DFT results

SiO2/4H-SiC stack with (0001) and (000-1) interfaces (model 3), Si atom (bonded to 4 C at 1.83 to 1.89 Å; 1.8 Å from the defect's centre; 1.4 Å into the 4H-SiC from the interface at the C face (000-1) of 4H-SiC) at a C dangling bond (backed by three Si) (charge 0; spin moment 1 μB; 1.0 Å into the 4H-SiC from the interface at the C face (000-1) of 4H-SiC) in a stack; PBEsol ΔSCF on HSE06 geometries (remark: atoms' shifts narrowly missed their lab check; one small model of the interface; the frozen core made Si's shifts 12% too large in test molecules); Si 2p initial-state shift with respect to the average binding energy in the interior of the 4H-SiC without the defect -0.34 eV; final-state contribution to the Si 2p core-level shift relative to the mean line inside defect-free 4H-SiC 0.06 eV
CuAu-ordered Ga0.5Al0.5As, Be-on-Al substitution (BeAl), ordered alloy; r²SCAN; beryllium Bader net charge at a total defect charge of -1 1.58 e
InGaZnO4 (amorphous), In atom (neighbours O at 2.09, 2.17, 2.17, 2.23 and 2.53 Å; H at 1.86 Å; nearest metal Zn at 3.01 Å; 1.86 Å from the defect) at an O vacancy holding one H (charge +1; as H on metal; the missing O was bonded to 2 In and 1 Zn; nearest metals In at 2.1 Å, In at 2.1 Å, Zn at 2.3 Å, Ga at 2.9 Å and Zn at 3.1 Å); r²SCAN (remark: not checked against measurements; a learned potential made the glass; the structure isn't a minimum in HSE06; without the cell's charged background, about 0.2 eV higher per unit of positive charge; with the core hole its sign may differ); initial-state chemical shift of the In 1s binding energy from its mean in the defect-free film 0.40 eV; initial-state contribution to the In 1s binding energy shift, referenced to the same atom with no defect present 0.44 eV
wz-GaN with a cation-site B concentration of 16.7%, (0001) film, ε_xx = ε_yy = +3%, single SQS cell (Ga40B8N48), single ferroelectric domain; GGA-PBEsol (remark: not checked against measurements); elastic stiffness C11 310 GPa; elastic stiffness C12 87 GPa; elastic stiffness C13 89 GPa; elastic stiffness C33 370 GPa; elastic stiffness C44 105 GPa
gas-phase electron-impact dissociative ionization W(CO)(NO) + e⁻ → CO⁺ + W(NO) + 2e⁻; CCSD(T)//ωB97X-D3(BJ) (remark: not checked against measurements; some of this molecule's thresholds have a large triples correction; spin-contaminated; a ground state's spin is unsure); 0 K thermochemical limit for the reaction 15.64 eV
clean Si(001) 2×1 surface terminated by two atomic layers of Ge, reaction PH3(g) → PH2* + H* (dissociative adsorption) at the two atoms of one dimer (bare Ge and bare Ge), slab model with a 2.36 nm² lateral cell; RPBE//r2SCAN+rVV10 (remark: r2SCAN+rVV10 missed its lab check on barriers); activation barrier from the adsorbed state 0.95 eV; transition state energy with respect to the isolated reactants 0.57 eV; reverse activation barrier E_a(rev) 1.34 eV
gas-phase reaction ZnCl2(NH3) → ZnCl2 + NH3; a collision-limit estimate on r2SCAN-D4//PBE0-D3(BJ) (remark: not checked against measurements); log10 of the upper limit to the high-pressure-limit rate constant (s⁻¹) at 200 °C 5.7; log10 of the upper limit to the high-pressure-limit rate constant (s⁻¹) at 300 °C 7.3; log10 of the upper limit to the high-pressure-limit rate constant (s⁻¹) at 400 °C 8.5
sinoite (Si2N2O), Cu-on-Si substitution (CuSi), charge 0, spin 3/2, about C1 symmetry, nucleus: Si with 1 O at 1.62 Å and 3 N at 1.71 to 1.73 Å, 3.16 Å from the atom with the most spin; PBEsol on HSE06 geometries; Voronoi spin population of the atom 0.005 electrons
MFM capacitor at 0 V (ferroelectric: Pca21 ZrO2 (001), both electrodes: Co-terminated CoSi2 (001)), 8 cation layers thick, fluorite-type CoSi2 strained to match the film, abrupt interfaces, single domain, polarization relative to cubic fluorite; PBEsol in Quantum ESPRESSO on r2SCAN+rVV10 geometries (remark: not checked against measurements); internal electric field along the film normal (positive along the polarization) 5.8 MV/cm
isolated neutral In–La atom pair, lowest electronic state found, classical scattering, repulsive part of the potential, vs. center-of-mass energy; scalar-relativistic Hartree-Fock (remark: not checked against measurements); diffusion cross section at 100 eV 6.03 Å²; diffusion cross section at 300 eV 3.73 Å²; diffusion cross section at 1000 eV 2.11 Å²; diffusion cross section at 3000 eV 1.13 Å²
polar o-phase (Pca21) Hf0.5Zr0.5O2 (100) film with 6 layers of metal ions and vacuum on both sides, [001] polar axis, Hf and Zr on alternating atomic planes, HF adsorbed on both surfaces at 1 per 26 Å² each; PBEsol on r2SCAN+rVV10 geometries (remark: not checked against measurements); E_surf (mean of both faces, relative to the crystal and free HF at 0 K) 0.09 J/m^2; energy with respect to the bulk monoclinic (P21/c) phase and isolated HF at 0 K 78.8 meV per cation; ΔE_bulk of the parent phase relative to the m-phase (P21/c) 55.2 meV per cation; E_ads per HF on the clean slab (negative if exothermic) -2.316 eV
MgO in Fm-3m, P on O's site, neutral, 1 unpaired electron, 1e20 defects/cm³; PBEsol (partly with r2SCAN force constants) + T-matrix and Boltzmann transport (remark: the same calculation in r2SCAN missed its lab check; leaves out scattering by the defect's spin or reorientation; the change in the bonds probably reaches beyond the atoms calculated; sensitive to a small gap between the defect's levels); κ_L at 200 K 42.6 W/(m·K); κ_L at 400 K 25.9 W/(m·K); κ_L at 600 K 18.1 W/(m·K)
amorphous In-Ga-Zn oxide (In:Ga:Zn = 5:1:6), O atom (bonded to 1 In and 3 Zn at 1.99 to 2.14 Å), defect-free, quenched sample 4; HSE06 on r2SCAN geometries (remark: such values missed their lab check; a learned potential made the glass); ¹⁷O QCC (C_Q) 3.68 MHz
gas-phase dissociative electron attachment e⁻ + SiH3(dmp) → SiH2(dmp) + H⁻, dmp: 3-dimethylaminopropyl; PBE0-D3(BJ)//ωB97X-D3(BJ) (remark: not checked against measurements); 0 K thermochemical limit for the reaction 3.03 eV
anatase TiO2 supercell of 8 formula units with 1 Ti replaced by Nd and 1 H added interstitially, most favorable arrangement found, P1 symmetry, no external stress, a ≤ b in the ideal anatase frame; GGA-PBEsol (remark: the same calculation in r2SCAN+rVV10 missed its lab check; the cell is polar, so this may be a frozen ferroelectric's response); polar soft-mode frequency ω_SM along a 260 cm⁻¹; soft-mode frequency ω_s in the b direction 87 cm⁻¹; frequency of the c-polarised soft phonon 254 cm⁻¹; soft-mode fraction of the ionic dielectric tensor component ε_ion,aa 0.31; soft-mode fraction of the ionic dielectric tensor component ε_ion,bb 0.50; soft-mode dielectric strength normalised to the sum over all polar phonons (E ∥ c) 0.16
boron substituting for aluminum at the 180-degree domain wall on (10-10) in wurtzite AlN, motion of a zigzag IDB* constrained to be planar, biaxial basal strain Δa/a = +2%, one defect (q = 0) in each 93 Å² of wall; LDA on r2SCAN+rVV10 geometries (remark: not checked against measurements); energy barrier for the DW to step through the point defect, easy direction of motion 2.250 eV; E_b (wall step through the defect, harder direction) 2.260 eV; overall energy barrier for the domain wall to pass the defect, easier direction 2.445 eV; largest overall uphill energy for the domain wall to get past the defect, harder of the two directions 2.445 eV; clean-wall barrier for an equal wall area 2.367 eV
one N atom replacing one O atom in amorphous In-Ga-Zn oxide (In:Ga:Zn atomic ratio 4:1:1); DD-PBE0 (remark: a learned potential made the glass; not checked against measurements, and a related check on crystals missed; a single hole may be bound too weakly); standard deviation over sites of the effective correlation energy U 0.61 eV
the aqueous cleavage of the Si-Si bond of SiH(SiH3)2-SiH3 (a cluster model of silicon) by HO2⁻ (keeping its O-O bond), 3 further explicit waters, etchant at 1 mol/L, associative path; PBE0-D3(BJ)/SMD//B3LYP-D4 (remark: this method missed its lab check; the change with temperature is unreliable); log₁₀(k_TST/s⁻¹) per bond (80 °C, [etchant] = 1 M) -0.9
CoSi2 in Fm-3m, free-standing 0.71 nm thick (100) film, 5 atomic layers, both faces Si-terminated, with 7.1 O atoms/nm² adsorbed in an ordered layer on the top face; r²SCAN (remark: not checked against measurements); adsorption energy per O atom relative to ½ O2 (negative = bound, no ZPE) -3.29 eV
clean AlN(10-10), C atom (bonded to O, and to Al of the surface) of intact adsorbed CO, θ = 1.08 nm⁻²; r2SCAN ΔSCF on r2SCAN+rVV10 geometries (remark: its lab check passed, but had no case like this; less sure, as electrons probably drifted into a level that the hole pulls down); binding energy E_b of the carbon 1s level with respect to the vacuum level of the surface without adsorbates (calibrated to one measured line) 292.88 eV
Si(111):F (1 F per top Si), etch step (*Si)2SiF2 + HCl(g) → (*Si)SiClF2 + *SiH (HCl breaking the Si-Si back bond; once the site has reacted with 1 F2), simulation box with 1.15 nm² in-plane area; r2SCAN+rVV10 (remark: this method missed its lab check on barriers; an adsorbed atom starts beneath the surface); energy barrier from the adsorbed reactants to the transition state 1.44 eV; barrier height relative to the separated reactants 1.28 eV; effective barrier (largest energy rise from an earlier to a later state along the pathway) 1.44 eV
the reaction CHNH* → CH* + NH* on Mo/Si-terminated tetragonal MoSi2(110); RPBE//rev-vdW-DF2 (remark: not checked against measurements); surface reaction energy ΔE, each adsorbate in its own cell -0.96 eV
polar orthorhombic (Pca21) HfO2 with Y on 12.5% of the cation sites and F on 6.25% of the anion sites, fully relaxed, one Hf28Y4O60F4 special quasirandom structure (SQS), single-domain, x_1 along the long axis and x_3 along P, with P referenced to fluorite; r2SCAN+rVV10 (remark: not checked against measurements); d33 -2.0 pm/V; d31 -1.5 pm/V; d32 -1.8 pm/V; d15 -1.5 pm/V; d24 6.9 pm/V; d33,f of a substrate-clamped film along the c axis -3.05 pm/V
BH2N(C(CH3)(NCH3))(CH3) surface species on rhodium (111); RPBE//rev-vdW-DF2 (remark: the same calculation in rev-vdW-DF2 missed its lab check on binding energies); harmonic free energy of adsorption at 10 Pa and 200 °C 0.52 eV; harmonic free energy of adsorption at 10 Pa and 300 °C 0.84 eV; harmonic free energy of adsorption at 10 Pa and 400 °C 1.15 eV